First-principles data

## the gas-phase dissociative electron attachment e⁻ + Mg(EtCp)F → MgF⁻ + EtCp
r2SCAN-D4//ωB97X-D3(BJ) results
remark: not checked against measurements
0 K thermochemical limit for the reaction: 2.06 eV

## gas-phase dissociative ionization e⁻ + Ni(allyl)2 → Ni(allyl)⁺ + allyl + 2 e⁻
CCSD(T)//ωB97X-D3(BJ) results
remark: not checked against measurements; some of this molecule's thresholds have a large triples correction
0 K thermochemical limit for the reaction: 10.26 eV

## the gas-phase dissociative electron attachment e⁻ + MoO2Cl(NMe2) → MoOCl(NMe2)⁻ + O
CCSD(T)//ωB97X-D3(BJ) results
remark: not checked against measurements; some of this molecule's thresholds have a large triples correction
0 K thermochemical limit for the reaction: 5.26 eV

## gas-phase ion-pair formation e⁻ + NbF4(NEtMe) → NbF4⁻ + NEtMe⁺ (rearranged) + e⁻
r2SCAN-D4//ωB97X-D3(BJ) results
remark: not checked against measurements
0 K thermochemical limit for the reaction: 7.11 eV

## Cr(CO)₅⁻ + N₂ channel of dissociative attachment to Cr(CO)₅(N₂) in the gas phase
r2SCAN-D4//ωB97X-D3(BJ) results
remark: not checked against measurements
0 K thermochemical limit for the reaction: -1.40 eV

## gas-phase dissociative ionization e⁻ + Zr(OMe)4(NHMe2) → Zr(OMe)3(NHMe2)⁺ + OCH3 + 2 e⁻
r2SCAN-D4//ωB97X-D3(BJ) results
remark: not checked against measurements
0 K thermochemical limit for the reaction: 8.78 eV

## Mn(NH₂)(CO)₂⁻ + CO channel of dissociative attachment to Mn(NH₂)(CO)₃ in the gas phase
CCSD(T)//ωB97X-D3(BJ) results
remark: not checked against measurements; some of this molecule's thresholds have a large triples correction; a ground state's spin is unsure
0 K thermochemical limit for the reaction: 0.30 eV

## gas-phase dissociative ionization e⁻ + BMe2(OPh) → BMe(OPh)⁺ + CH3 + 2 e⁻
B2GP-PLYP-D3(BJ)//ωB97X-D3(BJ) results
remark: not checked against measurements
0 K thermochemical limit for the reaction: 10.00 eV

## gas-phase dissociative electron attachment e⁻ + SbMe2(NEt2) → SbMe2 + NEt2⁻
CCSD(T)//ωB97X-D3(BJ) results
remark: not checked against measurements
0 K thermochemical limit for the reaction: 1.53 eV

## the gas-phase dissociative electron attachment e⁻ + Rh(NH2)(chd) → Rh(NH2)⁻ + chd, chd: 1,3-cyclohexadiene
CCSD(T)//ωB97X-D3(BJ) results
remark: not checked against measurements; some of this molecule's thresholds have a large triples correction
0 K thermochemical limit for the reaction: 2.42 eV

## the gas-phase dissociative electron attachment e⁻ + GeCl2(NMe3) → GeCl(NMe3)⁻ (as loosely held pieces) + Cl
CCSD(T)//ωB97X-D3(BJ) results
remark: not checked against measurements
0 K thermochemical limit for the reaction: 3.73 eV

## gas-phase dissociative ionization e⁻ + TiF2(NMe2) → TiF2 + NMe2⁺ (rearranged) + 2 e⁻
ωB97M-V//ωB97X-D3(BJ) results
remark: not checked against measurements
0 K thermochemical limit for the reaction: 9.34 eV

## gas-phase dissociative ionization e⁻ + Hf(OMe)4(OMe2) → Hf(OMe)4 + Me2O⁺ + 2 e⁻
r2SCAN-D4//ωB97X-D3(BJ) results
remark: not checked against measurements
0 K thermochemical limit for the reaction: 9.94 eV

## neutral loss of NCO on electron ionization of gaseous HfCl₃(NCO) (products: HfCl₃⁺ + NCO + 2 e⁻)
CCSD(T)//ωB97X-D3(BJ) results
remark: not checked against measurements
0 K thermochemical limit for the reaction: 13.25 eV

## gas-phase dissociative electron attachment e⁻ + Ru(MeCp)(NH2) → Ru(NH2)⁻ + MeCp
CCSD(T)//ωB97X-D3(BJ) results
remark: not checked against measurements; some of this molecule's thresholds have a large triples correction; a ground state's spin is unsure
0 K thermochemical limit for the reaction: 4.01 eV

## the gas-phase dissociative ionization e⁻ + GaMe2(hmds) → GaMe(hmds) + CH3⁺ + 2 e⁻, hmds: bis(trimethylsilyl)amido
r2SCAN-D4//ωB97X-D3(BJ) results
remark: not checked against measurements
0 K thermochemical limit for the reaction: 13.11 eV

## the gas-phase dissociative ionization e⁻ + SbCl2(NiPr2) → SbCl(NiPr2) + Cl⁺ + 2 e⁻
r2SCAN-D4//ωB97X-D3(BJ) results
remark: not checked against measurements
0 K thermochemical limit for the reaction: 16.55 eV

## gas-phase dissociative ionization e⁻ + MnEt(CO)4 → MnEt(CO)3⁺ (rearranged) + CO + 2 e⁻
PBE0-D3(BJ)//ωB97X-D3(BJ) results
remark: not checked against measurements; a ground state's spin is unsure
0 K thermochemical limit for the reaction: 8.81 eV

## gas-phase dissociative ionization e⁻ + Co(CO)(NO)(py) → Co(NO)(py)⁺ (rearranged) + CO + 2 e⁻, py: pyridine
B2GP-PLYP-D3(BJ)//ωB97X-D3(BJ) results
remark: not checked against measurements; a ground state's spin is unsure
0 K thermochemical limit for the reaction: 7.10 eV

## the gas-phase ion-pair formation e⁻ + Ti(SiH3)(NMe2)3 → Ti(SiH3)(NMe2)2⁻ + NMe2⁺ (rearranged) + e⁻
B2GP-PLYP-D3(BJ)//ωB97X-D3(BJ) results
remark: not checked against measurements
0 K thermochemical limit for the reaction: 8.94 eV

## NbCl₅⁻/NbCl₅(thf) DEA channel (gas phase, intact THF as the neutral fragment), thf: tetrahydrofuran
B2GP-PLYP-D3(BJ)//ωB97X-D3(BJ) results
remark: not checked against measurements
0 K thermochemical limit for the reaction: -1.99 eV

## gas-phase dissociative ionization e⁻ + As(NEtMe)2(OH) → As(NEtMe)2 + OH⁺ + 2 e⁻
ωB97M-V//ωB97X-D3(BJ) results
remark: not checked against measurements
0 K thermochemical limit for the reaction: 16.65 eV

## gas-phase dissociative ionization e⁻ + Y(OH)(OiPr)2 → Y(OH)(OiPr)⁺ + OiPr + 2 e⁻
B2GP-PLYP-D3(BJ)//ωB97X-D3(BJ) results
remark: not checked against measurements
0 K thermochemical limit for the reaction: 10.34 eV

## gas-phase dissociative ionization e⁻ + Mg(NH2)(NHtBu) → Mg(NH2)⁺ + NHtBu + 2 e⁻
r2SCAN-D4//ωB97X-D3(BJ) results
remark: not checked against measurements
0 K thermochemical limit for the reaction: 10.25 eV